BaGa2Te2S2 (Cccm) / r²SCAN and r²SCAN+rVV10 / electronic contribution to the dielectric constant: 5.97 / lattice contribution to the static dielectric constant: 4.62 / optical refractive index: 2.44 / birefringence Δn: 0.501 / reflectance in the transparent region below the gap: 0.176 / electronic polarizability: 32.2 Å³ per formula unit
NiAsO3 (P1) / r²SCAN+U and HSE06 (remark: signs depend on the cell's orientation) / piezoelectric stress constant (e11): 0.12 C m⁻² / piezoelectric stress constant (e12): 0.49 C m⁻² / piezoelectric stress constant (e13): 0.22 C m⁻² / piezoelectric stress constant (e14): 0.06 C m⁻² / piezoelectric stress constant (e15): -0.15 C m⁻² / piezoelectric stress constant (e16): -0.15 C m⁻²
Ca3LaP3 (P2_13) / r²SCAN / maximum polar-mode LO frequency ω_LO: 328 cm^-1
Pb2PdBr6 (P2_1/c), temp. 300 K / r²SCAN+rVV10 / lattice thermal conductivity (κ_l) along [100]: 0.43 W/mK / LTC along the b-axis: 0.40 W/mK / lattice thermal conductivity κ_l in the c direction: 0.40 W/mK